First-principles data

C-doped BP (F-43m, 3.12% of P sites substituted, 1.3×10²¹ cm⁻³), periodic charge-neutral doping, pristine r2SCAN lattice constants, SOC not included by r2SCAN (remark: not checked against measurements) -> dopant-induced VB edge shift (host-core reference) 0.111 eV, Bloch character retained by the valence band edge 98 %, C character of the VBM 2.3 %, host-core-aligned shift of the conduction band minimum (CBM) with doping 0.103 eV, retained spectral weight at the conduction band minimum (CBM) 99 %, C character at the bottom of the conduction band 0.3 %
2H-WS₂:Sb (P63/mmc, [Sb] = 7.7×10²⁰ cm⁻³, 2.08% of S sites), layered crystal in bulk form, neutral dopant superlattice, r2SCAN+rVV10 cell parameters of the undoped host, SOC excluded by TASK on r2SCAN+rVV10 geometries (remark: not checked against measurements) -> dopant-induced VB edge shift (host-core reference) 0.087 eV, Bloch character retained by the valence band edge 96 %, Sb character of the VBM 2.3 %, host-core-aligned shift of the conduction band minimum (CBM) with doping -0.001 eV, retained spectral weight at the conduction band minimum (CBM) 95 %, Sb character at the bottom of the conduction band 0.6 %
Te-doped AlAs (F-43m, 6.25% of As sites substituted, 1.4×10²¹ cm⁻³), periodic charge-neutral doping, pristine r2SCAN lattice constants, SOC not included by HSE06 on r2SCAN geometries (remark: not checked against measurements) -> dopant-induced VB edge shift (host-core reference) -0.093 eV, Bloch character retained by the valence band edge 100 %, Te character of the VBM 6.1 %, host-core-aligned shift of the conduction band minimum (CBM) with doping -0.131 eV, retained spectral weight at the conduction band minimum (CBM) 99 %, Te character at the bottom of the conduction band 4.2 %
InAs:N (F-43m, N_N = 2.8×10²⁰ cm⁻³, 1.56% of As sites), periodic dopant array, charge state q = 0, cell fixed to the undoped r2SCAN+rVV10 lattice, no SOC by TASK on r2SCAN geometries (remark: not checked against measurements) -> dopant-induced VB edge shift (host-core reference) -0.014 eV, Bloch character retained by the valence band edge 97 %, N character of the VBM 0.6 %, host-core-aligned shift of the conduction band minimum (CBM) with doping -0.220 eV, retained spectral weight at the conduction band minimum (CBM) 84 %, N character at the bottom of the conduction band 2.7 %
2H-CdS (P6₃mc) with I substituting for 2.78% of the S, 5.5×10²⁰ cm⁻³, periodic dopant array, charge state q = 0, cell fixed to the undoped r2SCAN+rVV10 lattice, no SOC by HSE06 on r2SCAN geometries (remark: not checked against measurements) -> dopant-induced VB edge shift (host-core reference) -0.021 eV, Bloch character retained by the valence band edge 96 %, I character of the VBM 0.9 %, host-core-aligned shift of the conduction band minimum (CBM) with doping -0.076 eV, retained spectral weight at the conduction band minimum (CBM) 99 %, I character at the bottom of the conduction band 0.8 %
cubic SrTiO₃ (Pm-3m) doped with Hf on 12.5% of the Ti sites (2.1×10²¹ cm⁻³), periodic charge-neutral doping, pristine r2SCAN lattice constants, SOC not included by TASK on r2SCAN geometries (remark: not checked against measurements; forms that distort the whole host were lower) -> dopant-induced VB edge shift (host-core reference) -0.045 eV, Bloch character retained by the valence band edge 99 %, Hf character of the VBM 0.0 %, host-core-aligned shift of the conduction band minimum (CBM) with doping 0.060 eV, retained spectral weight at the conduction band minimum (CBM) 68 %, Hf character at the bottom of the conduction band 0.3 %
Zn2SnO4 (P4122) with Ce on 12.5% of the Zn sites (3.1×10²¹ cm⁻³), periodic array of neutral dopants, site beside 4 O, at the undoped r2SCAN lattice, no spin-orbit coupling by HSE06 on r2SCAN geometries (remark: not checked against measurements) -> dopant-induced VB edge shift (host-core reference) -0.117 eV, Bloch character retained by the valence band edge 81 %, Ce character of the VBM 0.6 %, host-core-aligned shift of the conduction band minimum (CBM) with doping -0.205 eV, retained spectral weight at the conduction band minimum (CBM) 86 %, Ce character at the bottom of the conduction band 2.0 %
α-Ga2O3 (R-3c) with F on 1.04% of the O sites (6.5×10²⁰ cm⁻³), periodic array of neutral dopants, at the undoped r2SCAN lattice, no spin-orbit coupling by r2SCAN (remark: not checked against measurements) -> dopant-induced VB edge shift (host-core reference) -0.019 eV, Bloch character retained by the valence band edge 97 %, F character of the VBM 0.0 %, host-core-aligned shift of the conduction band minimum (CBM) with doping -0.056 eV, retained spectral weight at the conduction band minimum (CBM) 99 %, F character at the bottom of the conduction band 0.3 %
Zn2SnO4 (P4122) with Ge on 6.25% of the Sn sites (7.7×10²⁰ cm⁻³), periodic array of neutral dopants, at the undoped r2SCAN lattice, no spin-orbit coupling by r2SCAN (remark: not checked against measurements) -> dopant-induced VB edge shift (host-core reference) 0.005 eV, Bloch character retained by the valence band edge 99 %, Ge character of the VBM 0.0 %, host-core-aligned shift of the conduction band minimum (CBM) with doping -0.010 eV, retained spectral weight at the conduction band minimum (CBM) 100 %, Ge character at the bottom of the conduction band 1.5 %
cubic BN (F-43m) doped with Si on 3.12% of the B sites (2.7×10²¹ cm⁻³), periodic charge-neutral doping, pristine r2SCAN lattice constants, SOC not included by LAK on r2SCAN geometries (remark: not checked against measurements) -> dopant-induced VB edge shift (host-core reference) -0.102 eV, Bloch character retained by the valence band edge 99 %, Si character of the VBM 0.6 %, host-core-aligned shift of the conduction band minimum (CBM) with doping -0.326 eV, retained spectral weight at the conduction band minimum (CBM) 98 %, Si character at the bottom of the conduction band 9.4 %
MgZnO₂ in space group Pmc2₁ doped to 1.3×10²¹ cm⁻³ with Ta on the Mg sublattice (6.25% of sites), ordered alloy, periodic array of neutral dopants, at the undoped r2SCAN lattice, site symmetry 1, no spin-orbit coupling by TASK on r2SCAN geometries (remark: not checked against measurements; another form is close in energy, and other methods may prefer it) -> dopant-induced VB edge shift (host-core reference) -0.037 eV, Bloch character retained by the valence band edge 80 %, Ta character of the VBM 0.5 %, host-core-aligned shift of the conduction band minimum (CBM) with doping 0.247 eV, retained spectral weight at the conduction band minimum (CBM) 66 %, Ta character at the bottom of the conduction band 25 %
Nb-doped InGaZnO₄ (R3m, 6.25% of In sites, 7.7×10²⁰ cm⁻³), layered crystal, Ga and Zn never sharing a layer, neutral dopant supercell, cell not relaxed after doping (undoped r2SCAN lattice), 3m site, no spin-orbit by r2SCAN (remark: not checked against measurements; another form is close in energy, and other methods may prefer it; its carriers are neither clearly free nor bound) -> dopant-induced VB edge shift (host-core reference) 0.009 eV, Bloch character retained by the valence band edge 99 %, Nb character of the VBM 0.0 %, exchange splitting of the valence band maximum (minority minus majority spin) 0.000 eV, host-core-aligned shift of the conduction band minimum (CBM) with doping 0.025 eV, retained spectral weight at the conduction band minimum (CBM) 96 %